DFT results

Within r²SCAN, Ru solute in the Σ19 (331)/[1$\bar{1}$0] symmetrical tilt grain boundary of fcc Cu (substituting for Cu 2.3 Å from the boundary plane, one solute atom per 1.11 nm²) (remark: this method missed its lab check) is found to have a segregation energy ΔE$_{seg}$ from a bulk Cu substitutional site (negative if bound) of -0.12 eV. Within rev-vdW-DF2, RhF$_{6}$* ⟶ RhF$_{5}$* + F* on a 7.6 nm⁻² I-precovered, Si-terminated RhSi(011) surface (MnP type, b < a < c) (1.58 nm² cell) (remark: the layer rearranges into a higher form than its reference, and a lower one may exist) is found to have a transition-state Rh–F bond length for the bond being broken of 2.82 Å, a magnitude of the TS imaginary frequency with the slab atoms held fixed of 19 cm-1, a Bader charge on the adsorbate in the transition state (net) of -2.40 e and a ZPE correction to E$_{a}$,fwd of -0.01 eV.